Computed values

According to r²SCAN, Co7FeTi8 (Cmmm, No. 65) (dopant pair: middle) has a shortest Fe···Fe pair distance d_min of 4.224 Å.